First-principles data

r²SCAN gives the (223)[11̄0] symmetric tilt CSL boundary (Σ = 17) in B1-phase MgO (remark: not checked against measurements) a work of separation relative to the crystal's relaxed free surfaces of 4.61 J m-2 and a single-crystal cleavage work parallel to the boundary planes of 7.00 J m-2.
PBE0-D3(BJ) predicts that the gas-phase reaction CH3NCHC(CH2)OH → CH3NCHCCH + H2O (remark: not checked against measurements) has a reaction enthalpy at 298 K of 178.5 kJ mol⁻¹ and a Δ_rS(298 K, 1 bar) of 169 J/(mol K).
LAK on r²SCAN geometries predicts that an O atom (bonded to 1 In and 3 Zn; 3.25 Å from the defect) at an O vacancy holding two H (charge +2; as one H on metal and a hydroxyl; the missing O was bonded to 4 Zn; nearest metals Zn at 2.0 Å, Zn at 2.3 Å, Zn at 2.3 Å, Zn at 2.3 Å and Zn at 3.5 Å) in a-InGaZnO (In:Ga:Zn = 1:1:4) (remark: such values missed their lab check; a learned potential made the glass) has a ¹⁷O quadrupole coupling C_Q (eQV_zz/h) of 1.63 MHz.
HSE06-D3(BJ)//r²SCAN+rVV10 gives the etch step (*Si)2(*SiH)SiH + F2(g) → (*Si)2SiHF + *SiHF (F2 breaking the Si-Si dimer bond) on Si(100) 2×1 with both atoms of every dimer bearing one H (1.18 nm² cell) (remark: not checked against measurements) an energy of the product relative to the separated reactants of -7.70 eV and an energy of reaction at the most stable site found, referenced to the separated reactants of -7.77 eV.
r²SCAN gives zinc blende AlN doped with 4.17% Er on the cation sites (stress-free, one quasi-random Al46Er2N48 cell) (remark: not checked against measurements) a unit-cell edge length a of 4.405 Å.
HSE06 ΔSCF on r²SCAN geometries gives the nearest metal to an H on metal at an O vacancy holding one H (charge +1) in amorphous In-Ga-O with In:Ga = 1:1 (remark: not checked against measurements; a learned potential made the glass; without the cell's charged background, about 0.2 eV higher per unit of positive charge; some sites include a lasting rearrangement of the glass) an average Ga 2p binding energy shift for 8 sites occupied by Ga, with respect to the Ga average in the defect-free film of 0.04 eV, a minimum Ga 2p core-level binding-energy shift over 8 Ga sites (relative to the Ga mean in the defect-free film) of -0.29 eV, a maximum ΔE_B(Ga 2p) over 8 Ga-occupied sites, referenced to the mean for Ga in the defect-free film of 0.30 eV, a mean Ga 2p binding-energy shift of the 4 sites coordinated by 3 O and 1 H, referenced to the mean for Ga in the defect-free film of 0.00 eV, a mean Ga 2p binding-energy shift of the 4 sites coordinated by 4 O and 1 H, referenced to the mean for Ga in the defect-free film of 0.07 eV and an average In 3d binding energy shift for 4 sites occupied by In, with respect to the In average in the defect-free film of 0.09 eV.
optB88-vdW//rev-vdW-DF2 predicts that the NiSi(010) surface step CH₃NH₂(ad) → CH₃NH(ad) + H(ad) (Ni/Si-terminated, cell edges b < a < c) (remark: the same calculation in rev-vdW-DF2 missed its lab check) has a forward barrier E_a,fwd, referenced to the adsorbed reactant of 0.67 eV and a transition-state energy relative to the gas-phase reactant of -0.74 eV.
r²SCAN+rVV10 with PBEsol's Born charges and ε∞ gives perovskite-phase SrTiO₃ with Zn occupying 1 of the Sr sites in 8 formula units (stress-free, space group Amm2, pseudocubic axes a ≤ b ≤ c, single domain at 0 K and fixed strain) (remark: this method missed its lab check; the cell is polar, so this may be a frozen ferroelectric's response; omits the quantum motion that keeps real SrTiO3 non-polar) a Tr(ε_static)/3 of 91.7, a static relative permittivity along the a axis of 180, a static relative permittivity along the b axis of 47.5 and a static relative permittivity along the c axis of 47.5.
RPBE on rescaled rev-vdW-DF2 geometries predicts that substitutional Si at the Ti site 1.3 Å below the Al-terminated Al₃Ti(110) surface (Si relaxes off the site) (remark: the same calculation in rev-vdW-DF2 missed its lab check on pure metals) has a substitutional energy of Si at the Ti site (μ_Si and μ_Ti from the pure solids) of 2.27 eV and an E_seg (vs. equivalent site 4.0 Å deep, negative when this site is preferred) of 0.26 eV.
GGA-PBEsol predicts that Sn at an interstitial site (Snᵢ) in 4H-silicon carbide (in the lowest form on its migration path) (remark: depends on the cell's size; not checked against measurements) has a minimum principal component of the elastic dipole tensor for q = 0 (positive = expansive) of 20.2 eV, a middle principal value of the elastic dipole tensor P_ij at q = 0 (positive = expands the crystal) of 30.0 eV and a highest principal component of the elastic dipole tensor, P_max (charge state 0, positive for expansion of the host) of 51.9 eV.
ωB97M-V/SMD//B3LYP-D4 predicts that the aqueous cleavage of the In-O bond of In(OH)2(H2O)-OSn(OH)3 (a cluster model of an oxide of In, Ga, Zn or Sn, such as IGZO or ITO) by H3PO4 (3 further explicit waters, etchant at 1 mol/L, a path on which the metal first binds the new group) (remark: this method missed its lab check; the change with temperature is unreliable; the metal has fewer neighbors than in many solids, so may react far more easily than its film; the metal may hold too few waters; ωB97M-V's barriers on metals are below measured ones; forms with a further bridge, which can be much lower, were left out) has a maximum Gibbs energy rise from the reactants or any minimum to a later transition state at 80 °C of 43.8 kJ mol⁻¹, a log10 of the pseudo-first-order Eyring rate constant per bond in s⁻¹ at 80 °C and 1 mol/L etchant of 6.4, a maximum Gibbs energy rise from the reactants or any minimum to a later transition state at 160 °C of 45.2 kJ mol⁻¹ and a log10 of the pseudo-first-order Eyring rate constant per bond in s⁻¹ at 160 °C and 1 mol/L etchant of 7.5.
r²SCAN+rVV10 predicts that Ge-alloyed polar Pca2₁ Hf₀.₅Zr₀.₅O₂ with Ge on 6.25% of cation sites ((111) film at 0% biaxial strain, one quasi-random Hf15Zr15Ge2O64 cell) (remark: not checked against measurements) has an orientationally averaged static dielectric constant, clamped cell of 24.1, a static relative permittivity ε_r along the film normal at constant strain of 25.0, an average high-frequency dielectric constant ε_∞ of 4.85, a static dielectric tensor component ε_11 at fixed strain, with 1 along the long axis a of 19.4, a static dielectric constant along b at fixed strain of 26.4 and a polar-axis (c) static dielectric constant, strain-clamped of 26.5.